BP (space group F-43m) doped with Si to 1.3×10²¹ cm⁻³ (3.12% substitution of P), periodic array of neutral dopants, at the undoped r2SCAN lattice, no spin-orbit coupling
functional: TASK on r2SCAN geometries
remark: not checked against measurements
depth of E_F below the valence-band edge for rigid undoped-host bands with the same hole count: 0.405 eV
D(E_F) for rigid bands of the pure host at matched hole density: 5.2e+21 per eV per cm³

ZnSe (space group F-43m) doped with 6.9×10²⁰ cm⁻³ N occupying 3.12% of the Se sublattice, periodic array of neutral dopants, at the undoped r2SCAN lattice, no spin-orbit coupling
functional: LAK on r2SCAN geometries
remark: not checked against measurements
distance of E_F below the VB edge (undoped host, equal number of holes, jellium countercharge): 0.140 eV

GaP (space group F-43m) doped with 7.7×10²⁰ cm⁻³ Be occupying 3.12% of the Ga sublattice, periodic array of neutral dopants, at the undoped r2SCAN lattice, no spin-orbit coupling
functional: LAK on r2SCAN geometries
remark: not checked against measurements
distance of E_F below the VB edge (undoped host, equal number of holes, jellium countercharge): 0.207 eV

InAlP2 (P-4m2) with Cd on 6.25% of the Al sites (6.8×10²⁰ cm⁻³), ordered alloy, periodic array of neutral dopants, at the undoped r2SCAN lattice, no spin-orbit coupling
functional: TASK on r2SCAN geometries
remark: not checked against measurements
distance of E_F below the VB edge (undoped host, equal number of holes, jellium countercharge): 0.218 eV

GaP (space group F-43m) doped with Mg to 1.5×10²¹ cm⁻³ (6.25% substitution of Ga), periodic array of neutral dopants, at the undoped r2SCAN lattice, no spin-orbit coupling
functional: r2SCAN meta-GGA
remark: not checked against measurements
depth of E_F below the valence-band edge for rigid undoped-host bands with the same hole count: 0.335 eV
D(E_F) for rigid bands of the pure host at matched hole density: 7.3e+21 per eV per cm³

GaSb (space group F-43m) doped with 2.7×10²⁰ cm⁻³ Be occupying 1.56% of the Ga sublattice, periodic array of neutral dopants, at the undoped r2SCAN+rVV10 lattice, no spin-orbit coupling
functional: TASK on r2SCAN geometries
remark: not checked against measurements
distance of E_F below the VB edge (undoped host, equal number of holes, jellium countercharge): 0.175 eV

AlSb (space group F-43m) doped with 5.4×10²⁰ cm⁻³ Ge occupying 3.12% of the Sb sublattice, periodic array of neutral dopants, at the undoped r2SCAN+rVV10 lattice, no spin-orbit coupling
functional: r2SCAN meta-GGA
remark: not checked against measurements
E_V − E_F: 0.170 eV
depth of E_F below the CB edge: 1.610 eV

AlP (space group F-43m) doped with 3.8×10²⁰ cm⁻³ C occupying 1.56% of the P sublattice, periodic array of neutral dopants, at the undoped r2SCAN lattice, no spin-orbit coupling
functional: LAK on r2SCAN geometries
remark: not checked against measurements
E_V − E_F: 0.076 eV
depth of E_F below the CB edge: 2.464 eV

heavily beryllium-doped silicon (Fd-3m, 3.12% of sites substituted, 1.5×10²¹ cm⁻³), periodic array of neutral dopants, at the undoped r2SCAN lattice, no spin-orbit coupling
functional: HSE06 on r2SCAN geometries
remark: not checked against measurements
depth of E_F below the valence-band edge for rigid undoped-host bands with the same hole count: 0.602 eV
D(E_F) for rigid bands of the pure host at matched hole density: 8.6e+21 per eV per cm³

InSb (F-43m) with Mg on 3.12% of the In sites (4.5×10²⁰ cm⁻³), periodic array of neutral dopants, at the undoped r2SCAN+rVV10 lattice, no spin-orbit coupling
functional: LAK on r2SCAN geometries
remark: not checked against measurements
distance of E_F below the VB edge (undoped host, equal number of holes, jellium countercharge): 0.198 eV

heavily Be-doped GaAlAs2 (P-4m2) with 6.25% substitution on the Al sublattice (6.8×10²⁰ cm⁻³), ordered alloy, periodic array of neutral dopants, at the undoped r2SCAN lattice, no spin-orbit coupling
functional: HSE06 on r2SCAN geometries
remark: not checked against measurements
E_V − E_F: 0.202 eV
depth of E_F below the CB edge: 1.963 eV

GaAs (space group F-43m) doped with Ca to 1.4×10²¹ cm⁻³ (6.25% substitution of Ga), periodic array of neutral dopants, at the undoped r2SCAN lattice, no spin-orbit coupling
functional: HSE06 on r2SCAN geometries
remark: not checked against measurements
distance of E_F below the VB edge (undoped host, equal number of holes, jellium countercharge): 0.358 eV